Simulation summary

lithium hafnium molybdenum oxide (Li2HfMoO6) (space group C2), -1.6% biaxial strain in the (010) plane by DFT (PBE) → average volume per atom 12.3 Å3/atom
Ag3In (space group P-3m1) by PET-OMat-S (machine-learned potential) (remark: without LO-TO splitting) → highest phonon wavenumber at q = 0 (without LO–TO splitting) 154 cm⁻¹
CoNiAs2 (space group P-3m1), -0.8% uniaxial strain along [11-20] by r2SCAN meta-GGA → theoretical bandgap 0.00 eV
In3GaAlSb5 (space group Cm), +1.5% uniaxial strain along [100] by DFT (PBE) → average volume per atom 34.1 Å3/atom
ordered Sn0.75Ge0.25O2 (space group C2/m), +4.5% biaxial strain in the (010) plane, other dimensions held by DFT (PBEsol) → theoretical bandgap 0.26 eV
Pb2HfTiO6 (space group Pmm2) by DFT (PBE) (remark: doubtful) → average electron effective mass 1.07 m₀
yttrium indium nitride (Y3In5N8) (space group Cmm2) by PW91 → average electron effective mass 0.17 m₀
Sr2ZrTiO6 (space group P4/mmm) by DFT (PBEsol) → E_f -3.31 eV/atom